Simulation summary

DFT-PBEsol predicts that the 4H-copper(0001) surface (10.4 Å film) (remark: doubtful) has a density of electronic states g(E) within roughly 0.2 eV on either side of the Fermi level of 0.333 states/eV per atom.

PW91 gives a (010) surface slab of CoNiSi2 (about 12 Å thick (on the ordered crystal's own axes), with Pt for the outermost Co) a density of electronic states g(E) within roughly 0.2 eV on either side of the Fermi level of 0.436 states/eV per atom.

DFT-PBEsol gives the cubic tantalum(111) surface (space group Im-3m, cubic) (7.6 Å film) a density of electronic states g(E) within roughly 0.2 eV on either side of the Fermi level of 1.175 states/eV per atom.

DFT-PBEsol predicts that the tetragonal ZrTiCoSi2(100) surface (space group I-4m2, tetragonal) (7.5 Å film) has a density of electronic states g(E) within roughly 0.2 eV on either side of the Fermi level of 0.748 states/eV per atom, a spin polarization near the Fermi level of -14.64 % and a maximum local spin moment of 0.417 Bohr magnetons.

DFT-PBE gives the B1 tantalum carbide(001) surface (4.5 Å film) a density of electronic states g(E) within roughly 0.2 eV on either side of the Fermi level of 0.379 states/eV per atom.

DFT-PBE predicts that the rhombohedral Ge2Si3C3Sn2(11-20) surface (space group R3m, rhombohedral) (5.4 Å film) has a density of electronic states g(E) within roughly 0.2 eV on either side of the Fermi level of 0.471 states/eV per atom.

DFT (LDA) predicts that the trigonal FeCo2(11-20) surface (space group P-3m1, trigonal) (6.2 Å film) has a density of electronic states g(E) within roughly 0.2 eV on either side of the Fermi level of 1.283 states/eV per atom, a spin polarization near the Fermi level of -54.51 % and a maximum local spin moment of 2.813 Bohr magnetons.

optB88-vdW predicts that the orthorhombic ZrNbZn2(010) surface (space group Amm2, orthorhombic) (6.3 Å film) has a density of electronic states g(E) within roughly 0.2 eV on either side of the Fermi level of 1.113 states/eV per atom.

revPBE gives orthorhombic ordered NiGe0.5Si0.5 (space group Pmn21, orthorhombic) a density of electronic states g(E) within roughly 0.2 eV on either side of the Fermi level of 0.311 states/eV per atom.

DFT-PBE gives tetragonal SnBi (space group I-4m2, tetragonal) a density of electronic states g(E) within roughly 0.2 eV on either side of the Fermi level of 0.541 states/eV per atom and a Fermi-surface average of vF of 10.51 10⁵ m/s.

optB88-vdW predicts that Rh3Si2 (space group P-3m1) has a density of electronic states g(E) within roughly 0.2 eV on either side of the Fermi level of 0.247 states/eV per atom.

DFT-PBE gives rhombohedral PdCoOSe (space group R3m, rhombohedral) a density of electronic states g(E) within roughly 0.2 eV on either side of the Fermi level of 0.692 states/eV per atom and a Fermi-surface average of vF of 1.916 10⁵ m/s.

DFT-PBE predicts that hexagonal ScCd3 (space group P63/mmc, hexagonal) has a density of electronic states g(E) within roughly 0.2 eV on either side of the Fermi level of 0.625 states/eV per atom.

DFT (LDA) predicts that the (11-20) surface of Mg2Sn2As3 (space group R3m) (6.1 Å film) has a density of electronic states g(E) within roughly 0.2 eV on either side of the Fermi level of 0.267 states/eV per atom.

DFT-PBEsol gives orthorhombic CoNiB (space group Fmmm, orthorhombic) a density of electronic states g(E) within roughly 0.2 eV on either side of the Fermi level of 0.799 states/eV per atom, a spin polarization near the Fermi level of -16.05 % and a maximum local spin moment of 0.573 Bohr magnetons.

PBE+D4 predicts that rhombohedral Al4C2Si (space group R-3m, rhombohedral) has a density of electronic states g(E) within roughly 0.2 eV on either side of the Fermi level of 0.234 states/eV per atom.

revPBE gives PtNiCuAl2 (space group P3m1) a density of electronic states g(E) within roughly 0.2 eV on either side of the Fermi level of 0.442 states/eV per atom.

DFT-PBE predicts that the orthorhombic Ba2PdO3(100) surface (space group Immm, orthorhombic) (5.8 Å film) has a density of electronic states g(E) within roughly 0.2 eV on either side of the Fermi level of 0.522 states/eV per atom.

DFT-PBEsol gives a (010) surface slab of TiGeSi (about 9 Å thick (on the ordered crystal's own axes)) a density of electronic states g(E) within roughly 0.2 eV on either side of the Fermi level of 0.857 states/eV per atom.

optB88-vdW predicts that a (110) surface slab of palladium (about 8 Å thick, with Cu for the outermost Pd) has a density of electronic states g(E) within roughly 0.2 eV on either side of the Fermi level of 1.385 states/eV per atom.

DFT (LDA) predicts that Ti2Ga (space group P63/mmc) has a density of electronic states g(E) within roughly 0.2 eV on either side of the Fermi level of 1.153 states/eV per atom.

DFT-r2SCAN gives the orthorhombic NbTiO4(010) surface (space group Cmmm, orthorhombic) (13.6 Å film) a density of electronic states g(E) within roughly 0.2 eV on either side of the Fermi level of 0.544 states/eV per atom.

DFT (LDA) predicts that the (100) surface of rutile VO2 (space group P42/mnm) (11.3 Å film) has a density of electronic states g(E) within roughly 0.2 eV on either side of the Fermi level of 0.647 states/eV per atom.

DFT-r2SCAN gives orthorhombic ordered Ta0.5Nb0.5P (space group Pmm2, orthorhombic) a density of electronic states g(E) within roughly 0.2 eV on either side of the Fermi level of 0.095 states/eV per atom.

DFT-r2SCAN predicts that YNi2Si2 (space group I4/mmm) has a density of electronic states g(E) within roughly 0.2 eV on either side of the Fermi level of 0.572 states/eV per atom.

DFT-PBEsol predicts that the tetragonal indium bismuthide(100) surface (space group P4/nmm, tetragonal) (12.2 Å film) (remark: doubtful) has a density of electronic states g(E) within roughly 0.2 eV on either side of the Fermi level of 0.489 states/eV per atom.

DFT-PBEsol predicts that the tetragonal VNbO4(100) surface (space group P-421m, tetragonal) (9.4 Å film) has a density of electronic states g(E) within roughly 0.2 eV on either side of the Fermi level of 0.415 states/eV per atom, a spin polarization near the Fermi level of 93.48 % and a maximum local spin moment of 1.806 Bohr magnetons.

DFT-PBE predicts that a (100) surface slab of RuCoSi2 (about 9 Å thick) has a density of electronic states g(E) within roughly 0.2 eV on either side of the Fermi level of 0.503 states/eV per atom.

rVV10 gives an isolated sheet of 3R-niobium disulfide (space group R3m, rhombohedral) (2 layers) a density of electronic states g(E) within roughly 0.2 eV on either side of the Fermi level of 0.977 states/eV per atom.

WC gives the (001) surface of AuAl (space group Pnma) (12.5 Å film) a density of electronic states g(E) within roughly 0.2 eV on either side of the Fermi level of 0.328 states/eV per atom.

PBEsol+D3(BJ) gives a (11-20) surface slab of SrAlGe (about 11 Å thick (on the ordered crystal's own axes)) a density of electronic states g(E) within roughly 0.2 eV on either side of the Fermi level of 0.451 states/eV per atom.

DFT-PBE predicts that a (001) surface slab of niobium monoboride (about 8 Å thick, with V for the outermost Nb) (remark: doubtful) has a density of electronic states g(E) within roughly 0.2 eV on either side of the Fermi level of 0.354 states/eV per atom.